Calculated properties

r²SCAN+D4 gives Li2PRbSSe3 (space group Cm, No. 8) a harmonic mean of the directional hole effective masses of 1.172 mₑ, a maximum zone-centre vibrational frequency of the computational cell of 522.9 1/cm and an alloy formation enthalpy from the I-42m parent compounds Li2RbPS4 and Li2RbPSe4 of 2.430 meV per atom.
DFT-LDA gives CdMg4Te5 (space group R3m, No. 160) a harmonic mean of the directional hole effective masses of 0.334 mₑ.
r²SCAN predicts that BiRbSe2 (space group R-3m, No. 166) (remark: doubtful) has a harmonic mean of the directional hole effective masses of 0.862 mₑ.
GGA-PBEsol gives Nb2O6Sr (space group P-31m, No. 162) (remark: doubtful) a harmonic mean of the directional hole effective masses of 3.487 mₑ.
r²SCAN+SOC predicts that CdFrLiSeTe (space group C222_1, No. 20) has a harmonic mean of the directional hole effective masses of 0.524 mₑ.
GGA-PBEsol gives MgZn3Te2SSe (space group Amm2) a harmonic mean of the directional hole effective masses of 0.242 mₑ, a shear modulus (VRH average) of 22.06 GPa, a polycrystalline Young's modulus (Hill) of 58.24 GPa, a maximum zone-centre vibrational frequency of the computational cell of 348.5 1/cm, an alloy formation enthalpy from the Amm2 parent compounds MgZn3S3Se and MgZn3Te3Se of -4.454 meV per atom and a VRH Poisson's ratio of 0.320.
TM predicts that C4HfSiTi2 (space group P3m1, No. 156) has a harmonic mean of the directional hole effective masses of 1.291 mₑ.
r²SCAN+rVV10 predicts that BaCuLiO4Sr (space group Pmmm, No. 47) has a harmonic mean of the directional hole effective masses of 1.082 mₑ and an alloy formation enthalpy from the P4/mmm parent compounds LiSr2CuO4 and LiBa2CuO4 of 14.22 meV per atom.
DFT-LDA predicts that CdI6Pb2 (space group C2/m, No. 12) has a harmonic mean of the directional hole effective masses of 0.836 mₑ.
optB88-vdW predicts that Al3B2Ga2P7 (space group R3m, No. 160) has a harmonic mean of the directional hole effective masses of 0.284 mₑ.
r²SCAN predicts that CdCs2K2P2 (space group R-3m, No. 166) has a harmonic mean of the directional hole effective masses of 1.489 mₑ.
vdW-DF3-opt1 gives KNa4CuO2Se (space group P4/mmm) a harmonic mean of the directional hole effective masses of 1.572 mₑ.
GGA-PBEsol gives MgRbSb (space group P4/nmm, No. 129) a harmonic mean of the directional hole effective masses of 0.478 mₑ, a shear modulus (VRH average) of 13.92 GPa, a polycrystalline Young's modulus (Hill) of 34.58 GPa, an elastic constant C11 of 52.36 GPa and an elastic constant C12 of 7.73 GPa.
GGA-PBEsol predicts that AsMgPSi (space group I2_12_12_1, No. 24) has a harmonic mean of the directional hole effective masses of 0.280 mₑ, a shear modulus (VRH average) of 29.35 GPa, a polycrystalline Young's modulus (Hill) of 77.05 GPa, a maximum zone-centre vibrational frequency of the computational cell of 464.5 1/cm, an alloy formation enthalpy from the I-42d parent compounds MgSiP2 and MgSiAs2 of 4.813 meV per atom and a VRH Poisson's ratio of 0.313.
HSE12s gives CsRb4Cl5 (space group Immm) (remark: doubtful) a harmonic mean of the directional hole effective masses of 1.605 mₑ.
GGA-PBEsol predicts that HgLi2Se3SiTe (space group Cm, No. 8) has a harmonic mean of the directional hole effective masses of 0.844 mₑ, a shear modulus (VRH average) of 13.32 GPa, a polycrystalline Young's modulus (Hill) of 35.42 GPa, a maximum zone-centre vibrational frequency of the computational cell of 425.2 1/cm, a VRH Poisson's ratio of 0.329 and a polycrystalline longitudinal sound velocity of 3.216 km s⁻¹.